DFT results

| Crystal | Symmetry | Theory | Resistivity times mean free path along worst axis [×10⁻¹⁶ Ω m²] |
|---|---|---|---|
| In2HfMg | #123 | r²SCAN | 16.2 |
| AuNaGe | #44 | r²SCAN | 36.8 |
| La3Si4 | #63 | r²SCAN | 53.8 |
| MgSn2Bi | P21/m | r2SCAN+rVV10 | 30.7 |
| AuPd5Sr8 | #82 | r²SCAN | 33.0 |
| ZrIrPdGa | I-4m2 | r²SCAN | 74.2 |
| In3Ca4 | #148 | r²SCAN | 30.1 |
| Ga5RhZr3 | #189 | r²SCAN | 32.6 |